DFT results

When the (110) surface of Hf4RuCu (P4/mmm) is calculated with r2SCAN, the surface formation energy is 2.01 J m⁻².
When ZnZr6N4 (Cmcm) is calculated with r2SCAN+rVV10, the atomic volume is 14.2 Å3/atom.